Simulation summary

With scalar-relativistic MP2, we obtain for a pair of neutral Be and Ta atoms in vacuum (state: lowest found, energy reference: free atoms) (remark: not checked against measurements; lacks spin-orbit coupling, which matters here) an energy relative to the separated atoms at R = 2.2 Å of -0.861 eV. With scalar-relativistic CCSD(T), we obtain for an isolated pair of neutral Cr and Pd atoms (lowest electronic state found, relative to the separate atoms) (remark: not checked against measurements; less sure, as one determinant describes the pair poorly) an energy relative to the separated atoms at R = 1.5 Å of 10.04 eV, an energy relative to the separated atoms at R = 1.6 Å of 5.458 eV and an energy relative to the separated atoms at R = 1.8 Å of 0.807 eV. Calculations on a pair of neutral Te and Tl atoms in vacuum (state: lowest found, energy reference: free atoms) with scalar-relativistic MP2 (remark: not checked against measurements) yield an energy relative to the separated atoms at R = 0.9 Å of 577.6 eV, an energy relative to the separated atoms at R = 1 Å of 365.7 eV and an energy relative to the separated atoms at R = 1.1 Å of 232.8 eV. Calculations on a pair of neutral C and Pb atoms in vacuum (state: lowest found, energy reference: free atoms) with scalar-relativistic Hartree-Fock (remark: not checked against measurements; lacks spin-orbit coupling, which matters here) yield an energy relative to the separated atoms at R = 1.4 Å of 11.00 eV, an energy relative to the separated atoms at R = 1.5 Å of 6.875 eV, an energy relative to the separated atoms at R = 1.6 Å of 3.646 eV, an energy relative to the separated atoms at R = 1.8 Å of 0.158 eV and an energy relative to the separated atoms at R = 2 Å of -1.138 eV. Calculations on a pair of neutral Ir and Pt atoms in vacuum (state: lowest found, energy reference: free atoms) with scalar-relativistic CCSD(T) (remark: not checked against measurements; lacks spin-orbit coupling, which matters here) yield an energy relative to the separated atoms at R = 1.1 Å of 195.1 eV, an energy relative to the separated atoms at R = 1.2 Å of 120.1 eV, an energy relative to the separated atoms at R = 1.3 Å of 73.95 eV, an energy relative to the separated atoms at R = 1.4 Å of 45.16 eV, an energy relative to the separated atoms at R = 1.5 Å of 26.73 eV and an energy relative to the separated atoms at R = 1.6 Å of 15.12 eV. With scalar-relativistic r²SCAN, we obtain for an isolated pair of neutral Li and Mg atoms (lowest electronic state found, relative to the separate atoms) (remark: not checked against measurements) an energy relative to the separated atoms at R = 2 Å of 1.220 eV, an energy relative to the separated atoms at R = 2.2 Å of 0.504 eV, an energy relative to the separated atoms at R = 2.4 Å of 0.067 eV and an energy relative to the separated atoms at R = 2.6 Å of -0.178 eV. Calculations on a pair of neutral B and Co atoms in vacuum (state: lowest found, energy reference: free atoms) with scalar-relativistic LDA (remark: not checked against measurements) yield an energy relative to the separated atoms at R = 0.1 Å of 9636.9 eV, an energy relative to the separated atoms at R = 0.125 Å of 6720.7 eV, an energy relative to the separated atoms at R = 0.15 Å of 4901.7 eV, an energy relative to the separated atoms at R = 0.2 Å of 2809.5 eV, an energy relative to the separated atoms at R = 0.25 Å of 1723.5 eV and an energy relative to the separated atoms at R = 0.3 Å of 1119.9 eV. With scalar-relativistic r²SCAN, we obtain for an isolated pair of neutral Kr and Nb atoms (lowest electronic state found, relative to the separate atoms) (remark: not checked against measurements) an energy relative to the separated atoms at R = 2.2 Å of 1.457 eV, an energy relative to the separated atoms at R = 2.4 Å of 0.469 eV, an energy relative to the separated atoms at R = 2.6 Å of 0.082 eV and an energy relative to the separated atoms at R = 2.8 Å of -0.046 eV. Calculations on a pair of neutral B and Sn atoms in vacuum (state: lowest found, energy reference: free atoms) with scalar-relativistic PBE0 (remark: not checked against measurements) yield an energy relative to the separated atoms at R = 0.9 Å of 72.13 eV, an energy relative to the separated atoms at R = 1 Å of 46.77 eV, an energy relative to the separated atoms at R = 1.1 Å of 30.66 eV, an energy relative to the separated atoms at R = 1.2 Å of 19.93 eV, an energy relative to the separated atoms at R = 1.3 Å of 12.55 eV and an energy relative to the separated atoms at R = 1.4 Å of 7.428 eV. With scalar-relativistic ωB97M-V, we obtain for a pair of neutral Ta and Os atoms in vacuum (state: lowest found, energy reference: free atoms) (remark: not checked against measurements) an energy relative to the separated atoms at R = 0.45 Å of 7328.8 eV, an energy relative to the separated atoms at R = 0.5 Å of 5149.7 eV, an energy relative to the separated atoms at R = 0.6 Å of 2599.1 eV, an energy relative to the separated atoms at R = 0.7 Å of 1402.6 eV, an energy relative to the separated atoms at R = 0.8 Å of 791.5 eV and an energy relative to the separated atoms at R = 0.9 Å of 457.6 eV. Calculations on a pair of neutral Na and Au atoms in vacuum (state: lowest found, energy reference: free atoms) with scalar-relativistic ωB97M-V (remark: not checked against measurements) yield an energy relative to the separated atoms at R = 1.2 Å of 44.54 eV, an energy relative to the separated atoms at R = 1.3 Å of 28.72 eV, an energy relative to the separated atoms at R = 1.4 Å of 18.31 eV, an energy relative to the separated atoms at R = 1.5 Å of 11.49 eV, an energy relative to the separated atoms at R = 1.6 Å of 6.951 eV and an energy relative to the separated atoms at R = 1.8 Å of 1.809 eV. Calculations on a pair of neutral Ti and Sb atoms in vacuum (state: lowest found, energy reference: free atoms) with scalar-relativistic ωB97M-V (remark: not checked against measurements) yield an energy relative to the separated atoms at R = 0.25 Å of 11418.3 eV, an energy relative to the separated atoms at R = 0.3 Å of 7373.3 eV, an energy relative to the separated atoms at R = 0.35 Å of 4970.0 eV, an energy relative to the separated atoms at R = 0.4 Å of 3485.7 eV, an energy relative to the separated atoms at R = 0.45 Å of 2530.2 eV and an energy relative to the separated atoms at R = 0.5 Å of 1885.4 eV.